According to DFT-r2SCAN, the (201) surface of NdPd2Ge (Pnma) has a r2SCAN E$_{ads}$(H$_{2}$S, molecular) of -0.75 eV.
According to DFT-r2SCAN, the (110) surface of HfPd8 (I4/mmm) has a r2SCAN E$_{ads}$(H$_{2}$S, molecular) of -0.81 eV.
At the DFT-r2SCAN level, a (211)-oriented surface of ScNiB$_{4}$ (Pbam) shows a r2SCAN E$_{ads}$(H$_{2}$S, molecular) of -0.72 eV.
According to DFT-r2SCAN, the (111) surface of Pd3Pb (Pm-3m) has a r2SCAN E$_{ads}$(H$_{2}$S, molecular) of -0.72 eV.
At the DFT-r2SCAN level, a (001)-oriented surface of TaWNi$_{6}$ (Pmm2) shows a r2SCAN E$_{ads}$(H$_{2}$S, molecular) of -0.99 eV.
At the DFT-r2SCAN level, a (20$\bar{1}$)-oriented surface of Pd$_{4}$AuB (C2/c) shows a r2SCAN E$_{ads}$(H$_{2}$S, molecular) of -0.71 eV.
According to DFT-r2SCAN, a (210)-oriented surface of NiPdTe (Pnma) has a r2SCAN E$_{ads}$(H$_{2}$S, molecular) of -0.45 eV.
According to DFT-r2SCAN, a (0001)-oriented surface of Ca$_{3}$Pd$_{7}$B$_{2}$ (R$\bar{3}$m) has a r2SCAN E$_{ads}$(H$_{2}$S, molecular) of -0.85 eV.